RuNbO4 (space group I41md) | r²SCAN+rVV10 | density 6.43 g/cm³ | signed distance to the hull of all other phases (positive above) 16 meV per atom | atomization energy per atom 6.30 eV/atom | total DOS at the Fermi energy 0.11 per eV per atom
Cu₂HgO₄ (space group I4₁/a) | r2SCAN | density 8.38 g/cm³ | signed distance to the hull of all other phases (positive above) 0 meV per atom | atomization energy per atom 3.36 eV/atom
Hg₃Cd₈FeTe₁₂ (space group P1) | r²SCAN+rVV10 | density 6.28 g/cm³ | signed distance to the hull of all other phases (positive above) 23 meV per atom | atomization energy per atom 2.36 eV/atom
GeAs₂Te₄ (space group R3̄m), nonmagnetic calculation | r²SCAN+D4 | density 6.19 g/cm³ [lab value: GeAs2Te4 (trigonal, R-3m): density = 6.26 g/cm³ (X-ray density)]
CaIrF₆ (space group R3̄) | r2SCAN | density 4.81 g/cm³ | signed distance to the hull of all other phases (positive above) -63 meV per atom | atomization energy per atom 4.45 eV/atom
SnNb2O6 (space group C2/c) | r2SCAN | density 5.67 g/cm³ | signed distance to the hull of all other phases (positive above) -29 meV per atom | atomization energy per atom 6.27 eV/atom
rock-salt YS (space group Fm3̄m) | r2SCAN | density 4.76 g/cm³ | atomization energy per atom 5.80 eV/atom | total DOS at the Fermi energy 0.448 per eV per atom [lab value: density = 4.92 g/cm³ (cubic)]
Cu₂HgSnSe₃S (space group Cm) | r²SCAN+rVV10 | density 6.34 g/cm³ | signed distance to the hull of all other phases (positive above) 17 meV per atom | atomization energy per atom 3.29 eV/atom | total DOS at the Fermi energy 0.01 per eV per atom